Relaxed structures from a DFT study of MgZnO2 (Pmc21) with Sb on 3.12% of the Zn sites (6.6×10²⁰ cm⁻³); ordered alloy, periodic array of neutral dopants, at the undoped r2SCAN lattice

They can include metastable forms, forms that only their symmetry keeps from distorting, and reference structures, such as a clean host or a free molecule. Many lattices were held, and may come from another functional.

A doped cell (32 Mg, 64 O, 1 Sb and 31 Zn atoms), relaxed in r2SCAN on the undoped crystal's lattice:
128
Lattice="6.5291 0 10.3053 6.5291 0 -10.3053 6.5291 11.228 0" pbc="T T T"
Sb 8.161 1.897 -7.663
Mg 9.84 4.757 -7.725
Zn 11.431 7.486 -7.725
Mg 13.028 10.191 -7.729
O 6.409 0.834 -7.063
O 8.161 3.962 -7.071
O 9.802 6.581 -7.094
O 11.4 9.352 -7.129
Zn 11.433 3.75 -5.153
Mg 13.058 6.569 -5.151
Mg 6.485 0.916 -5.059
Mg 9.838 0.916 -5.059
Mg 9.797 6.588 -5.126
Zn 11.418 9.344 -5.14
Zn 14.69 9.344 -5.13
Zn 8.161 3.811 -5.04
O 4.876 1.871 -4.568
O 8.161 1.86 -4.64
O 9.792 10.308 -4.56
O 6.506 4.711 -4.524
O 9.817 4.711 -4.524
O 8.161 7.479 -4.547
O 11.435 7.471 -4.547
O 13.056 10.28 -4.519
Zn 4.887 1.88 -2.582
Zn 8.161 1.87 -2.589
Zn 11.436 1.88 -2.582
Mg 6.515 4.668 -2.551
Mg 9.808 4.668 -2.551
Mg 13.057 4.662 -2.598
Zn 8.161 7.482 -2.558
Zn 11.428 7.478 -2.56
Zn 14.69 7.475 -2.575
Mg 13.057 10.247 -2.551
Mg 16.324 10.247 -2.551
Mg 9.791 10.254 -2.597
O 3.264 0.902 -2.01
O 6.529 0.916 -2.007
O 9.793 0.916 -2.007
O 8.161 3.75 -2.015
O 4.884 3.752 -1.983
O 11.439 3.752 -1.983
O 6.529 6.533 -1.955
O 9.793 6.533 -1.955
O 13.061 6.52 -1.969
O 8.161 9.37 -1.983
O 11.415 9.364 -1.977
O 14.69 9.352 -1.97
Mg 3.303 0.918 -0.069
Mg 13.02 0.918 -0.069
Zn 14.69 3.814 -0.06
Mg 6.533 0.956 -0.026
Mg 9.79 0.956 -0.026
Zn 8.161 3.748 -0.01
Zn 4.893 3.75 0.001
Zn 11.43 3.75 0.001
Mg 6.532 6.572 0.012
Mg 9.791 6.572 0.012
Mg 13.059 6.578 -0.006
Mg 16.322 6.578 -0.006
Zn 8.161 9.352 -0.002
Zn 11.426 9.352 0.005
Zn 14.69 9.354 0.019
Zn 17.955 9.352 0.005
O 1.632 1.848 0.502
O 4.888 1.853 0.578
O 8.161 1.861 0.563
O 11.435 1.853 0.578
O 3.256 4.7 0.617
O 6.526 4.693 0.602
O 9.796 4.693 0.602
O 13.067 4.7 0.617
O 4.896 7.472 0.593
O 8.161 7.479 0.602
O 11.426 7.472 0.593
O 14.69 7.468 0.599
O 6.534 10.317 0.619
O 9.788 10.317 0.619
O 13.052 10.32 0.596
O 16.328 10.32 0.596
Zn 4.98 1.884 2.558
Zn 8.161 1.873 2.555
Zn 11.343 1.884 2.558
Mg 6.535 4.662 2.574
Mg 9.788 4.662 2.574
Mg 13.012 4.757 2.58
Zn 8.161 7.473 2.59
Zn 11.42 7.486 2.58
Zn 14.69 7.5 2.589
Mg 9.824 10.191 2.577
Mg 13.064 10.272 2.571
Mg 16.317 10.272 2.571
O 8.161 3.75 3.149
O 3.385 0.834 3.242
O 6.55 0.912 3.179
O 9.773 0.912 3.179
O 4.885 3.754 3.152
O 11.438 3.754 3.152
O 6.527 6.528 3.182
O 9.795 6.528 3.182
O 13.05 6.581 3.211
O 8.161 9.372 3.177
O 11.452 9.352 3.176
O 14.69 9.379 3.158
Mg 6.54 0.949 5.15
Mg 9.783 0.949 5.15
Zn 8.161 3.743 5.14
Zn 14.69 9.354 5.143
Zn 11.419 3.75 5.152
Mg 9.794 6.569 5.154
Mg 13.054 6.588 5.179
Zn 11.433 9.344 5.166
O 4.917 1.871 5.738
O 8.161 1.864 5.727
O 6.532 4.696 5.742
O 9.791 4.696 5.742
O 8.161 7.463 5.741
O 13.06 10.308 5.746
O 11.417 7.471 5.759
O 9.795 10.28 5.787
Zn 8.161 1.863 7.705
Mg 9.795 4.662 7.708
Zn 11.424 7.478 7.746
Mg 13.061 10.254 7.708
O 6.529 0.902 8.295
O 8.161 3.75 8.291
O 9.791 6.52 8.336
O 11.437 9.364 8.328

A doped cell (32 Mg, 64 O, 1 Sb and 31 Zn atoms), relaxed in r2SCAN on the undoped crystal's lattice:
128
Lattice="6.5291 0 10.3053 6.5291 0 -10.3053 6.5291 11.228 0" pbc="T T T"
Sb 8.161 1.961 -7.706
Mg 9.836 4.775 -7.711
Zn 11.439 7.498 -7.725
Mg 13.044 10.196 -7.738
O 6.483 0.85 -7.083
O 9.811 6.604 -7.09
O 11.412 9.369 -7.134
O 8.161 4.04 -7.009
Zn 11.428 3.756 -5.152
Mg 13.059 6.568 -5.151
Mg 6.502 0.925 -5.067
Mg 9.82 0.925 -5.067
Mg 9.8 6.593 -5.121
Zn 11.425 9.347 -5.145
Zn 14.69 9.342 -5.132
Zn 8.161 3.832 -5.018
O 4.885 1.87 -4.582
O 8.161 1.877 -4.631
O 9.794 10.307 -4.572
O 6.494 4.723 -4.505
O 9.829 4.723 -4.505
O 8.161 7.483 -4.544
O 11.44 7.477 -4.546
O 13.061 10.289 -4.526
Zn 4.891 1.88 -2.594
Zn 8.161 1.876 -2.585
Zn 11.432 1.88 -2.594
Mg 13.059 4.657 -2.597
Zn 8.161 7.479 -2.556
Zn 11.433 7.475 -2.56
Zn 14.69 7.469 -2.573
Mg 9.794 10.247 -2.612
Mg 13.059 10.249 -2.556
Mg 16.322 10.249 -2.556
Mg 6.51 4.671 -2.539
Mg 9.813 4.671 -2.539
O 3.272 0.895 -2.031
O 6.53 0.918 -2.009
O 9.793 0.918 -2.009
O 4.88 3.747 -1.976
O 11.442 3.747 -1.976
O 8.161 3.756 -2.01
O 13.062 6.514 -1.964
O 8.161 9.371 -1.991
O 11.419 9.362 -1.985
O 14.69 9.35 -1.975
O 6.527 6.538 -1.95
O 9.796 6.538 -1.95
Mg 3.308 0.902 -0.09
Mg 13.015 0.902 -0.09
Zn 14.69 3.793 -0.062
Mg 6.532 0.955 -0.027
Mg 9.791 0.955 -0.027
Zn 4.885 3.745 0.009
Zn 11.437 3.745 0.009
Zn 8.161 3.75 -0.007
Mg 6.529 6.57 0.015
Mg 9.794 6.57 0.015
Mg 13.061 6.571 0
Mg 16.319 6.571 0
Zn 8.161 9.347 -0.012
Zn 11.429 9.347 -0.002
Zn 17.952 9.347 -0.002
Zn 14.69 9.351 0.015
O 1.632 1.81 0.454
O 4.881 1.845 0.579
O 11.442 1.845 0.579
O 8.161 1.86 0.563
O 3.248 4.691 0.629
O 6.523 4.69 0.603
O 9.8 4.69 0.603
O 13.075 4.691 0.629
O 4.893 7.469 0.593
O 8.161 7.474 0.601
O 11.43 7.469 0.593
O 14.69 7.467 0.602
O 6.533 10.307 0.61
O 9.79 10.307 0.61
O 13.053 10.319 0.591
O 16.328 10.319 0.591
Zn 4.964 1.885 2.557
Zn 8.161 1.871 2.554
Zn 11.359 1.885 2.557
Mg 6.532 4.658 2.576
Mg 9.79 4.658 2.576
Mg 13.016 4.775 2.595
Zn 8.161 7.465 2.588
Zn 11.413 7.498 2.58
Zn 14.69 7.504 2.593
Mg 9.808 10.196 2.567
Mg 13.06 10.274 2.565
Mg 16.321 10.274 2.565
O 8.161 3.747 3.149
O 3.311 0.85 3.222
O 6.536 0.917 3.172
O 9.787 0.917 3.172
O 4.879 3.754 3.153
O 11.444 3.754 3.153
O 6.526 6.525 3.182
O 9.797 6.525 3.182
O 13.041 6.604 3.215
O 8.161 9.36 3.175
O 11.439 9.369 3.171
O 14.69 9.388 3.152
Mg 6.536 0.95 5.146
Mg 9.786 0.95 5.146
Zn 8.161 3.74 5.141
Zn 14.69 9.354 5.136
Zn 11.424 3.756 5.154
Mg 9.793 6.568 5.155
Mg 13.052 6.593 5.184
Zn 11.427 9.347 5.16
O 4.908 1.87 5.723
O 8.161 1.86 5.72
O 6.533 4.694 5.743
O 9.79 4.694 5.743
O 8.161 7.463 5.744
O 13.058 10.307 5.734
O 11.412 7.477 5.759
O 9.791 10.289 5.779
Zn 8.161 1.854 7.702
Mg 9.793 4.657 7.708
Zn 11.419 7.475 7.746
Mg 13.058 10.247 7.694
O 6.522 0.895 8.274
O 8.161 3.743 8.29
O 9.79 6.514 8.341
O 11.433 9.362 8.321
